{"formula": "HfNbS4", "case": "free-standing 2D crystal", "xc": "PBE", "remark": "doubtful: the cell and its end members may not have kept one structure", "energy of mixing from HfS2 and NbS2 as such sheets [meV/atom]": 51.48}